We ran rev-vdW-DF2 on the in-layer S interstitial defect in free-standing ML 1T-ZrS2 (remark: the same atoms are lower as another defect; depends on the cell's size; not checked against measurements) and found that its binding energy of the free neutral atom to the sheet (positive if bound) is 0.20 eV.
We ran r²SCAN+rVV10 on the reaction Zr* + 4 F* + 3 Zn(C2H5)2(g) → ZrF(C2H5)3(g) + 3 ZnF(C2H5)(g) at the added Zr atom (originally bonded to 6 F) on β-ZrF4(100) + 1 ZrF4 unit (1.54 nm² supercell) (remark: this method missed its lab check on which materials etch) and found that its overall reaction energy per atom removed is 5.68 eV.
We ran r2SCAN meta-GGA on a vacancy of W in amorphous Ta40W35Si25 (mean over sites) (remark: not checked against measurements; a learned potential made the glass; only 2 sites gave a value; sites were chosen for an easy hop of the host's atom) and found that its vacancy migration energy by exchange with an adjacent W atom is 1.55 eV.
We ran PBE0-D3(BJ)//ωB97X-D3(BJ) on the gas-phase reaction Ru(C2H5)Cp(CO) + Si(OOH)(OSiH3)3 → RuH(OOSi(OSiH3)3)(C2H5)Cp(CO) (second reactant: a molecular model of a hydroperoxide; surface modeled: silica) (remark: not checked against measurements) and found that its ΔH‡(298 K) relative to separated reactants on the singlet surface is 49.8 kJ/mol.
When H2 adsorbed on clean (100)-oriented TiC surface (surface cell area 1.21 nm²) is calculated with RPBE//r²SCAN+rVV10 (remark: not checked against measurements), the molecular adsorption energy, E(surface + molecule) − E(surface) − E(molecule) is 0.07 eV.
When Hf(NMe2)4 adsorbed on Ge(100)-(2×1), with one H on each dimer atom (not dissociated, surface concentration 0.78E14 cm-2) is calculated with HSE06-D3//r²SCAN+rVV10 (remark: not checked against measurements), the adsorption energy E_ads (negative = exothermic) is -0.85 eV.
When the interface between two C11b MoSi2(110) slabs with an interlayer of 11.3 Cl atoms per nm² (bottom-up layer sequence, 0° between close-packed rows) is calculated with PBEsol + Landauer transport (remark: the same calculation in r2SCAN missed its lab check on sharp joins of pure metals; an idealized interface; sensitive to the cell, as the crystal has few channels), the RA is 80.6 fΩ m², the mean probability of electron backscattering at the interface is 90.7 % and the G/A (Landauer) is 0.01126 ×10¹⁵ S/m².
We ran rev-vdW-DF2 on SiO2(101)-supported Mo_2 (α-cristobalite phase, 2.4 –OSiMe3 and 2.4 –OH per nm² of surface) (non-reacted adsorption configuration) (remark: the same calculation in r2SCAN+rVV10 missed its lab check; an atom lies within the surface; may include a change of the surface itself; rests on an intact structure that is metastable against reacting with the surface) and found that its energy of the heaped or upright form less the flat-lying form is -0.17 eV.
We ran rev-vdW-DF2//r²SCAN+rVV10 on NMe3 adsorbed on amorphous HfO2 with 6.7 OH per nm² (not dissociated, surface concentration 0.84E14 cm-2) (remark: not checked against measurements; one small patch, and a learned potential made the glass) and found that its adsorption energy E_ads (negative = exothermic) is -1.00 eV.
When the gas-phase reaction HfCp2Cl2 + SiH3OH → Hf(OSiH3)CpCl2 + CpH (second reactant: a molecular model of a lone silanol, in its smallest model; surface modeled: silica) is calculated with ωB97M-V//ωB97X-D3(BJ) (remark: not checked against measurements; part of the path wasn't followed, so the barrier may be higher), the ΔH‡(298 K) relative to separated reactants on the singlet surface is 59.4 kJ/mol.
When the reaction O-Hf(NEtMe)3* + H2O → O-Hf(NEtMe)2(OH)* + HNEtMe (co-reactant's ligand exchange; following O-H* + Hf(NEtMe)4 → O-Hf(NEtMe)3* + HNEtMe; the grafted Hf is bonded to one O and one OH of the surface) on hydroxylated hexagonal La2O3(0001) surface with 10.0 OH/nm² (1.20 nm² supercell) is calculated with HSE06-D3(BJ)//r²SCAN+rVV10 (remark: not checked against measurements), the adsorption energy before reaction, E(adsorbed) − E(separated) is -0.84 eV, the energy of the separated products relative to the separated reactants is -0.43 eV, the reaction energy from separated reactants to adsorbed products, before desorption is -1.05 eV and the desorption energy E_des (gaseous product) is 0.61 eV.
When a single Ir adatom at an A-type step on Ir(111) is calculated with transition-state theory on r²SCAN+rVV10 (remark: this method missed its lab check on barriers), the edge-diffusion jump rate per path along the base of the step at 25 °C is 5.8e-09 s⁻¹, the edge-diffusion jump rate per path along the base of the step at 100 °C is 9e-05 s⁻¹, the edge-diffusion jump rate per path along the base of the step at 250 °C is 5.4 s⁻¹ and the edge-diffusion jump rate per path along the base of the step at 400 °C is 2400 s⁻¹.